{"formula": "(Sc, Sb) co-doped anatase TiO2 (2 Sc_Ti + 2 Sb_Ti in 8 f.u.)", "case": "relaxed to zero stress, lowest-energy configuration sampled, SG P2221", "xc": "HSE06 on r²SCAN+rVV10 geometries", "remark": "not checked against measurements", "computed Eg [eV]": 4.87}
{"formula": "InP", "sg": "F-43m, #216", "case": "tensile axis ∥ [211], all other σij = 0", "xc": "DFT (r2SCAN)", "stored elastic energy at 15% elongation [meV per atom]": 147.4, "stored elastic energy at 17.5% elongation [meV per atom]": 192.7, "stored elastic energy at 20% elongation [meV per atom]": 239.8, "stored elastic energy at 21.2% elongation [meV per atom]": 263.3, "stored elastic energy at 22.5% elongation [meV per atom]": 285.9}
{"formula": "monoclinic HfO2", "sg": "P2_1/c, #14", "case": "substitutional S on the O site, charge +3, spin 1/2, on the O site with 3 Hf at a mean 2.08 Å, about C1 symmetry, nucleus: O with 1 S at 1.98 Å and 3 Hf at 2.12 to 2.20 Å, 1.98 Å from the atom with the most spin", "xc": "hybrid DFT (HSE06)", "remark": "this charge is never the stable one", "oxygen-17 hyperfine interaction tensor eigenvalue closest to zero [MHz]": -14.7, "¹⁷O principal hyperfine coupling constant (middle by magnitude) [MHz]": -16.1, "oxygen-17 hyperfine interaction tensor eigenvalue farthest from zero [MHz]": -87.5, "core-polarization contribution to the ¹⁷O isotropic hyperfine coupling constant [MHz]": 19.3}
{"formula": "diamond cubic Si", "sg": "Fd-3m", "case": "vacancy of Si, net spin 0 μB at charge +2 and 1 μB at charge +1", "xc": "DD-r²SCAN", "remark": "may be wrong, to judge by measurements; such values missed their lab check", "vertical optical emission energy, conduction band to defect, charge +2 before capture [eV]": 1.04, "vertical excitation energy from the VBM to the defect level, initial charge state +2 [eV]": 0.11}
{"formula": "NiAs-type CuSn", "case": "single-crystalline, (10-10) top surface, I ∥ [-12-10], specularity parameter p = 0 at all surfaces", "xc": "r²SCAN + a Boltzmann size-effect model", "remark": "not checked against measurements; its bulk resistivity comes from a calculation that missed its lab check", "resistivity of a 5 nm wide square wire at 295 K [μΩ-cm]": 24.8, "resistivity of a 10 nm wide square wire at 295 K [μΩ-cm]": 15.0, "resistivity of a 20 nm wide square wire at 295 K [μΩ-cm]": 10.0}
{"formula": "CoSi2", "sg": "Fm-3m, #225", "case": "substitutional Cu on the Si site", "xc": "DFT (r2SCAN)", "QTAIM atomic charge q(Cu) [e]": 0.09, "μ(Cu) [μ_B]": 0.0, "V_rel [Å³]": 1.4, "shortest Cu-Co interatomic distance [Å]": 2.32, "shortest Cu-Si interatomic distance [Å]": 2.67}
{"formula": "wurtzite Ga0.75Sc0.25N containing 12.5 at.% lutetium relative to total cations", "case": "no applied stress, one SQS realization with cell contents Ga30Sc12Lu6N48", "xc": "hybrid DFT (HSE06)", "remark": "not checked against measurements", "static relative permittivity εr normal to c at constant strain": 10.36, "ε33^S (static)": 13.87}
{"formula": "Ti", "sg": "P6_3/mmc, #194", "case": "rhenium on a titanium site at an I2-type (0001) stacking fault", "xc": "PBEsol on r²SCAN geometries", "remark": "not checked against measurements; a lower structure may be missing", "ΔE_seg (site adjacent to the fault plane, nearest position, negative = segregation favored) [eV]": -0.124}
{"formula": "gas-phase reaction CuCp2 + H2O → CuCp(OH) + CpH", "xc": "CCSD(T)//PBE0-D3(BJ)", "remark": "not checked against measurements; the saddle lies below the separated products; a large T1 diagnostic; the program warned about an electronic state; the barrier from the reactants' complex may be much higher", "ΔH‡ (298 K), one step, relative to separated reactants [kJ/mol]": 59.2}
{"formula": "Ta(CH3)Cl adsorbed on Al-terminated Al3Ta(110)", "xc": "optB88-vdW//rev-vdW-DF2", "remark": "the same calculation in rev-vdW-DF2 missed its lab check", "ΔEf [Ta(s), CH4(g), HCl(g), H2(g) reference] [eV]": -0.37}
{"formula": "surface step CH3C(O)NCH2* + O* → CH3C(O)NCH* + OH* on the (111) face of copper", "xc": "rev-vdW-DF2", "remark": "not checked against measurements", "reaction energy for separately adsorbed reactants and products [eV]": 0.20}
{"formula": "gas-phase dissociative electron attachment e⁻ + InMe2F → InMeF + CH3⁻", "xc": "B2GP-PLYP-D3(BJ)//ωB97X-D3(BJ)", "remark": "not checked against measurements", "reaction threshold energy from thermochemistry at 0 K [eV]": 2.63}
{"formula": "gas-phase ion-pair dissociation e⁻ + C2F5CN → CF2CF2CN⁺ + F⁻ + e⁻", "case": "parent molecule: pentafluoropropionitrile", "xc": "r²SCAN-D4//ωB97X-D3(BJ)", "remark": "not checked against measurements", "reaction threshold energy from thermochemistry at 0 K [eV]": 11.34}
{"formula": "amorphous Ga-Zn oxide (Ga:Zn = 1:1)", "case": "O atom (bonded to 1 Ga and 2 Zn at 1.83 to 1.97 Å) (the higher in coupling of 2 such), defect-free, quenched sample 1", "xc": "DFT (r2SCAN)", "remark": "such values missed their lab check; a learned potential made the glass", "¹⁷O quadrupolar coupling constant C_Q [MHz]": 4.06, "EFG asymmetry parameter η": 0.31}
{"formula": "a-SiCN:H (39 at.% H, Si36N22C28H54)", "case": "reaction Si-C + HF → Si-F + H-C of one molecule with one Si-C bond, one typical site, d(Si–C) = 1.85 Å, ∠Si–C–X = 106°, 110° and 116° to this bond, attacked Si coordination 1 H + 1 N + 2 C, leaving C coordination 1 H + 3 Si", "xc": "r²SCAN on r²SCAN+rVV10 geometries", "remark": "not checked against measurements; the glass is a bond-switching model", "energy of the molecular precursor state relative to the gas-phase molecule plus the empty glass [eV]": -0.57}
{"formula": "bulk InF3", "sg": "R-3c", "case": "etch reaction InF3(s) + 3 HCOOH(g) → In(HCOO)3(g) + 3 HF(g)", "xc": "RPBE//r²SCAN+rVV10", "remark": "only r2SCAN+rVV10 has a lab check's verdict", "overall reaction energy per atom removed [eV]": 1.09}
{"formula": "Al3Sc", "case": "A step (close-packed, with a square microfacet) on the (111) surface, L12 structure, unreconstructed, one layer high, from the vicinal (223) surface with terraces 11.6 Å wide, lowest-energy edge termination in PBEsol at midway chemical potentials, whose least coordinated atom is Sc with 7 neighbours, with 0.33 more Sc atoms per period than the crystal and its terraces would have", "xc": "r²SCAN+rVV10 on rescaled PBEsol geometries", "remark": "this method missed its lab check", "E_step per period (μ halfway between the pure-element limits) [meV]": 459, "step line energy at the midpoint of the chemical potential range bounded by the pure elements [meV/Å]": 79.5, "formation energy per step period at the chemical potential of elemental aluminum [meV]": 784, "formation energy per step period at the chemical potential of elemental scandium [meV]": 133}
{"formula": "monoclinic ZrO2", "sg": "P2_1/c, #14", "case": "substitutional N on the O site complexed with H in an interstitial position, charge +1, spin 1/2, on the O site with 3 Zr at a mean 2.09 Å, about C1 symmetry, nucleus: Zr with 6 O at 2.10 to 2.22 Å, 1 N at 2.22 Å and 1 H at 2.38 Å, 2.22 Å from the atom with the most spin", "xc": "r²SCAN on HSE06 geometries", "remark": "this charge is never the stable one; the isotropic part is numerically unsure by about 3 MHz; the isotropic part lacks core polarization; in a test radical the isotropic part was over 25% off the all-electron value", "isotropic ⁹¹Zr HFCC [MHz]": 5.24}
{"formula": "two-atom system of uncharged Ba and Au in free space", "case": "lowest unrestricted SCF solution located", "xc": "scalar-relativistic ωB97M-V", "remark": "unlike r2SCAN's", "net number of unpaired spins at a separation of 0.45 Å": 1}
{"formula": "RhCl(CO)* → RhCl* + CO* on Rh(111) precovered with 3.0 Cl atoms/nm²", "case": "A = 1.01 nm²", "xc": "RPBE//rev-vdW-DF2", "remark": "the saddle has no imaginary mode on a rigid slab", "forward activation barrier from the adsorbed reactant [eV]": 0.84, "reverse activation barrier from the separately adsorbed products [eV]": 0.31, "transition-state destabilization relative to the clean surface, both energies referenced to the gas (positive = less stable) [eV]": 0.36}
{"formula": "Ca3AuN", "sg": "Pm-3m, #221", "case": "DFT-r2SCAN optimised crystal structure", "xc": "DFT (r2SCAN)", "Fermi velocity averaged over the Fermi surface [×10⁵ m/s]": 5.17}
{"formula": "non-crystalline SiO2 with 4.1 surface OH groups per square nanometer", "case": "bis(cyclopentadienyl)dihydridomolybdenum adsorbed, cell footprint 1.45 nm², gas pressure set to 10 Pa", "xc": "transition-state theory on optB88-vdW//r²SCAN+rVV10", "remark": "not checked against measurements; one patch of a glass that a learned potential made; the slab has a lower form", "lg θeq for molecular adsorption at 250 °C, with no reactions considered": -0.8}
{"formula": "gas-phase reaction Ir(iPr-amd)(C2H4)2 → Ir(iPr-amd)(C2H4) + C2H4", "case": "iPr-amd: N,N'-diisopropylacetamidinato", "xc": "a collision-limit estimate on r²SCAN-D4//PBE0-D3(BJ)", "remark": "not checked against measurements", "log10 of the upper limit to the high-pressure-limit rate constant (s⁻¹) at 200 °C": -2.9, "log10 of the upper limit to the high-pressure-limit rate constant (s⁻¹) at 300 °C": 1.0, "log10 of the upper limit to the high-pressure-limit rate constant (s⁻¹) at 400 °C": 3.7}
{"formula": "InMe3 adsorbed on bare Ni(111)", "case": "coverage 1.20 per nm², reacted: split into InCH3 (on Ni) and 2 × CH3 (on Ni), 2 In-C bonds opened", "xc": "vdW-DF2", "remark": "the same calculation in r2SCAN+rVV10 missed its lab check; other products may be lower", "reactive adsorption energy E_ads vs. gas-phase adsorbate (more negative = stronger binding) [eV]": -1.45}